When an Al₂BiLaO₆(1 0 0) slab (No. 121) (8.1 Å film) is calculated with DFT-LDA, the electron affinity is 4.14 eV.
When phosphorus substituting for germanium (P_Ge) (next to 4 Ge) in Ge₃Si (No. 186) (1 in 24) is calculated with PET-OMat-S (machine-learned potential), the substitution energy is 0.20 eV.
When a 4H-germanium(0001) slab (No. 194) (6.7 Å film, hydrogen-capped) is calculated with HSE06 hybrid DFT, the calculated band gap Eg is 1.29 eV.
When NbSSe (P63mc) is calculated with PBE+D3(BJ), the V/N is 20.0 Å³/atom.
When the neutral vacancy (V_Al) (site 2 of 2) in dhcp aluminium (48-atom cell, from the pure elements) is calculated with r2SCAN+rVV10 (remark: doubtful: it includes the strain energy of another functional's geometry), the defect formation energy is 0.82 eV.
We ran optB88-vdW on a Si₂CGe(1 0 0) slab (No. 115) (15.6 Å film) and found that its calculated band gap Eg is 0.00 eV.
When Bi substituting for Ru in RuIrO4 (P-421m) (1 in 4) is calculated with MACE-MPA-0 (machine-learned potential), the substitution energy is 0.87 eV.
We ran DFT-LDA on NbY₃O₇ (No. 63) and found that its enthalpy of formation is -3.75 eV atom⁻¹.
We ran DFT (PBE) on a t-zirconium(IV) oxide(1 0 0) slab (21.7 Å film) and found that its average nearest-neighbour interatomic distance is 2.055 Å, its slab thickness d between the centres of the outermost atoms is 20.69 Å and its separation of the closest pair of atoms is 2.012 Å.
When GeSb₂Se₄ (No. 166) is calculated with BLYP, the D(E) averaged from about 0.4 eV below to about 0.4 eV above EF is 0.427 states/eV per atom.
In experiments on bulk Al2O3 (corundum, R-3c), the band gap is 9.1 eV (300 K, normal-incidence specular reflectance). When a theta-aluminum(III) oxide(1 0 0) slab (17.4 Å film) is calculated with PBE+D3, the calculated direct band gap is 4.595 eV.
When an Al₂NiCo(1 0 0) slab (No. 4) (13.7 Å film) is calculated with DFT-LDA, the E_vac − EF is 4.79 eV.
When a CuAu-type BiNa(1 1 0) slab (9.6 Å film) is calculated with PBE+D3, the D(E) averaged from about 0.2 eV below to about 0.2 eV above EF is 0.453 states/eV per atom.
When lithium substituting for magnesium (Li_Mg) (7-fold site) in trigonal trimagnesium diantimonide (1 in 18) is calculated with PBE+D3 (remark: doubtful: it includes the strain energy of another functional's geometry), the substitution energy is -0.08 eV.
We ran DFT (PBEsol) on the (11-20) surface of MgZnO2 (P-6m2) (7.0 Å film) and found that its surface energy is 1.16 J/m2.
We ran SevenNet-l3i5 (machine-learned potential) on Mg4CdO5 (R-3m) and found that its V/N is 10.4 Å³/atom.